DFT results

LDA gives tetragonal Ti-Nb-Co compound Ti₄NbCo₅ (P4/mmm, #123) (at 4.5 GPa) a net magnetic moment μ of 0.0 μB per atom.
r2SCAN+rVV10 gives trigonal MnHgSeTe (P3m1, #156) (remark: not the ground state) a net magnetic moment μ of 1.2 μB per atom.
N12 predicts that Ni3In (P63/mmc) (+1.5% biaxial strain in the (11-20) plane) has a net magnetic moment μ of 0.1 μB per atom.
PBEsol predicts that tetragonal barium copper gold oxide Ba₂CuAuO₄ (P4/mmm, #123) (ε_biax = -3% in the (100) plane, all other strains zero) (remark: doubtful) has a net magnetic moment μ of 0.0 μB per atom.
r²SCAN predicts that tetragonal Ag₂NiGeS₄ (I-4, #82) has a net magnetic moment μ of 0.2 μB per atom.
optB86b-vdW+SOC gives tetragonal Nb-Co-Ga compound NbCoGa₂ (P4/mmm, #123) (-3% [100] uniaxial strain) a net magnetic moment μ of 0.1 μB per atom.
PBEsol predicts that hexagonal iron gallium silicide Fe₃GaSi₂ (P6/mmm, #191) ((0001) plane strained biaxially by -0.8%) has a net magnetic moment μ of 0.0 μB per atom.
LDA+SOC predicts that Co2Pt2IrAl (P4mm) (on the lattice of Co2Pt2NiAl) has a net magnetic moment μ of 0.5 μB per atom.
AM05 predicts that orthorhombic zirconium tungsten cobalt silicide ZrWCoSi₂ (F222, #22) has a net magnetic moment μ of 0.3 μB per atom.
r²SCAN predicts that orthorhombic Gd-Ni-Sn compound Gd₂Ni₂Sn (Immm, #71) has a net magnetic moment μ of 2.9 μB per atom.
r²SCAN gives rhombohedral calcium manganese fluoride CaMnF₆ (R-3, #148) (-4.5% [0001] uniaxial strain) a net magnetic moment μ of 0.4 μB per atom.
PBEsol+SOC predicts that rhombohedral calcium lanthanum chromium oxide CaLa₂CrO₆ (R-3, #148) has a net magnetic moment μ of 0.2 μB per atom.
PBEsol gives tetragonal strontium titanium ruthenium oxide Sr₂TiRuO₆ (I4/m, #87) (at 5 GPa) a net magnetic moment μ of 0.2 μB per atom.
rMS-RPBEl predicts that cubic Mn-Cu compound Mn₃Cu (Pm-3m, #221) (with the lattice vectors of Mn₃Pt) has a net magnetic moment μ of 2.0 μB per atom.
LDA gives hexagonal aluminum cobalt germanide AlCo₃Ge₂ (P6/mmm, #191) a net magnetic moment μ of 0.0 μB per atom.
PBEsol predicts that Sr2CoZnO2Se2 (P3m1) (-1.5% uniaxial strain along [11-20], other dimensions held) (remark: not the ground state; doubtful: the k-mesh, or the interpolation on it, may be too coarse) has a net magnetic moment μ of 0.4 μB per atom.